Simulation summary

formula	space group	theory	remark	energy of mixing ΔE_mix (reference states: Na₂GeBr₄ and Na₂GeCl₄, both in space group Cmmm) [meV per atom]
orthorhombic Na₂GeBr₂Cl₂	Cmmm	revTPSS	doubtful: the cell and its end members may not have kept one structure	-6.938
orthorhombic Na₂GeBrCl₃	Amm2	revTPSS	doubtful: the cell and its end members may not have kept one structure	-4.489